| Formula | Space group | Case | Method | Result |
|---|---|---|---|---|
| monoclinic YLiO2 | - | (010)-oriented surface, 9.1 Å film | PBEsol | mean distance to the nearest neighbour 1.953 Å; distance between the film's outermost nuclei 7.355 Å; shortest distance between two atoms 1.826 Å |
| HfTiGeSi3 | C2 | (100) surface, 6.5 Å film | PBEsol | mean distance to the nearest neighbour 2.583 Å; distance between the film's outermost nuclei 4.389 Å; shortest distance between two atoms 2.523 Å |
| ScAl3N4 | P3m1 | (11-20) surface, 6.4 Å film | r²SCAN | mean distance to the nearest neighbour 1.851 Å; distance between the film's outermost nuclei 5.268 Å; shortest distance between two atoms 1.787 Å |
| GeTe (germanium(II) telluride) | - | slab model of the (11-20) surface, about 13 Å thick, with Sn for the outermost Ge | PBE | mean distance to the nearest neighbour 2.876 Å; height between the outermost atoms 10.93 Å; distance from a replaced site to the nearest atom of the rest of the film 2.953 Å |
| SnVS2Se2 | Pm | freestanding sheet, 2 layers | PBE+D3(BJ) | mean distance to the nearest neighbour 2.451 Å; height between the outermost atoms 8.750 Å; mean spacing of the layers 5.767 Å |
| NbYSi4 | Amm2 | (010)-oriented surface, 5.5 Å film | PBE | mean distance to the nearest neighbour 2.573 Å; distance between the film's outermost nuclei 4.472 Å; shortest distance between two atoms 2.406 Å |
| Sb4S3Te3 | C2/m | freestanding sheet, 1 layer | PBE+D3(BJ) | mean distance to the nearest neighbour 2.796 Å; height between the outermost atoms 7.173 Å; lattice constant a 4.063 Å; lattice constant b 7.019 Å |
| AlBN2 | Cm | (010)-oriented surface, 5.3 Å film | PBE | mean distance to the nearest neighbour 1.533 Å; distance between the film's outermost nuclei 5.744 Å; shortest distance between two atoms 1.343 Å |
| In3GaTe4 | I-42m | (100) surface, 16.4 Å film | LDA | mean distance to the nearest neighbour 2.832 Å; distance between the film's outermost nuclei 15.13 Å; shortest distance between two atoms 2.605 Å |
| FeRh | - | (110) film, about 10 Å thick, with Al for the outermost Fe | PBEsol | mean distance to the nearest neighbour 2.533 Å; height between the outermost atoms 8.486 Å; distance from a replaced site to the nearest atom of the rest of the film 2.569 Å |
| Al2NiMn | P4/mmm | (110)-oriented surface, 3.9 Å film | LDA | mean distance to the nearest neighbour 2.420 Å; distance between the film's outermost nuclei 2.225 Å; shortest distance between two atoms 2.414 Å |
| Ni2SiGe | Pmc21 | (010) surface, 16.9 Å film | PBEsol | mean distance to the nearest neighbour 2.286 Å; distance between the film's outermost nuclei 15.50 Å; shortest distance between two atoms 2.215 Å |
| Al5PAs4 | R3m | (11-20) surface, 6.0 Å film | PBE | mean distance to the nearest neighbour 2.431 Å; distance between the film's outermost nuclei 4.522 Å; shortest distance between two atoms 2.335 Å |
| Pt3TeSSe4 | Cm | (010)-oriented surface, 7.6 Å film | PBEsol | mean distance to the nearest neighbour 2.420 Å; distance between the film's outermost nuclei 6.135 Å; shortest distance between two atoms 2.232 Å |
| MoWNb2S8 | Cm | freestanding sheet, 2 layers | PBE+D3(BJ) | mean distance to the nearest neighbour 2.418 Å; height between the outermost atoms 9.056 Å; mean spacing of the layers 5.901 Å |
| bcc wolfram | - | (111)-oriented surface, 5.5 Å film | PBEsol | mean distance to the nearest neighbour 2.536 Å; distance between the film's outermost nuclei 3.895 Å; shortest distance between two atoms 2.524 Å |
| Mo3NaS3 | P63/m | (0001)-oriented surface, 6.6 Å film | PBE | mean distance to the nearest neighbour 2.508 Å; distance between the film's outermost nuclei 4.423 Å; shortest distance between two atoms 2.449 Å |
| Li2SbNbO6 | Amm2 | (010) surface, 6.6 Å film | PBEsol | mean distance to the nearest neighbour 1.876 Å; distance between the film's outermost nuclei 6.113 Å; shortest distance between two atoms 1.811 Å |
| NbWN2Cl2 | Cm | sheet, 1 layer | PBE+D3(BJ) | mean distance to the nearest neighbour 2.185 Å; height between the outermost atoms 2.874 Å; lattice constant a 3.096 Å; lattice constant b 5.372 Å |
| rock-salt ZnO | Fm-3m | (110) surface, 6.1 Å film | PBE | mean distance to the nearest neighbour 2.024 Å; distance between the film's outermost nuclei 4.503 Å; shortest distance between two atoms 2.020 Å |
| HfSiTe | P4/nmm | (100) surface, 9.1 Å film | PBE | mean distance to the nearest neighbour 2.712 Å; distance between the film's outermost nuclei 7.938 Å; shortest distance between two atoms 2.533 Å |
| PtMg2Si | P63/mmc | (10-10)-oriented surface, 7.4 Å film | PBEsol | mean distance to the nearest neighbour 2.537 Å; distance between the film's outermost nuclei 5.978 Å; shortest distance between two atoms 2.297 Å |
| AlSc3N4 | C2/m | (010)-oriented surface, 7.7 Å film | PBEsol | mean distance to the nearest neighbour 2.037 Å; distance between the film's outermost nuclei 6.127 Å; shortest distance between two atoms 1.878 Å |
| HgTe (mercury(II) telluride) | P3221 | (10-10)-oriented surface, 9.6 Å film | PBE | mean distance to the nearest neighbour 2.734 Å; distance between the film's outermost nuclei 9.105 Å; shortest distance between two atoms 2.686 Å |